First-principles data

compound & space group & system & functional & remark & result \\
\hline
In$_5$SnSb$_3$Te & P1, triclinic & CB electrons & HSE06+SOC & - & max. power factor/τ (Seebeck magnitude ≥ 100 μV/K, T = 600 K) 1.1 ×10¹⁰ W/(m K² s) \\
Cu$_4$HfTe$_4$ & I$\bar{4}$2m, tetragonal & CB electrons & r2SCAN+SOC & The undoped crystal's own electrons and holes change the coefficient by 10 μV/K or more up to 10¹⁸ per cm³ at 900 K, and the second set's often at heavier doping and lower temperature too. Those values hang on the gap, and on giving electrons and holes the same relaxation time. r2SCAN usually makes a gap too narrow. HSE06 gives these bands a gap of 1.88 eV & maximum PF/τ at 300 K 11 ×10¹⁰ W/(m K² s); maximum PF/τ at 600 K 26 ×10¹⁰ W/(m K² s); maximum PF/τ at 900 K 40 ×10¹⁰ W/(m K² s) \\
alpha-NaFeO2-type SrHfN$_2$ & - & p-type transport & r2SCAN+SOC & The undoped crystal's own electrons and holes change the coefficient by 10 μV/K or more up to 10¹⁸ per cm³ at 600 K and up to 10¹⁹ at 900 K, and the second set's often at heavier doping and lower temperature too. Those values, of which some even have their sign reversed, hang on the gap, and on giving electrons and holes the same relaxation time. r2SCAN usually makes a gap too narrow. HSE06 gives these bands a gap of 1.13 eV & max. power factor/τ (Seebeck magnitude ≥ 100 μV/K, T = 300 K) 5.4 ×10¹⁰ W/(m K² s); max. power factor/τ (Seebeck magnitude ≥ 100 μV/K, T = 600 K) 28 ×10¹⁰ W/(m K² s) \\
α-elemental boron & R$\bar{3}$m, rhombohedral & p-type transport & r2SCAN+SOC & - & max. power factor/τ (Seebeck magnitude ≥ 100 μV/K, T = 600 K) 14 ×10¹⁰ W/(m K² s); max. power factor/τ (Seebeck magnitude ≥ 100 μV/K, T = 900 K) 28 ×10¹⁰ W/(m K² s) \\